Hf2CuGe4 (171) (space group Cmcm, no. 63) by DFT-LDA => WF 4.67 eV
MgGaF5 (space group C2221) by r²SCAN => magnetization M 0.00 Bohr magnetons per atom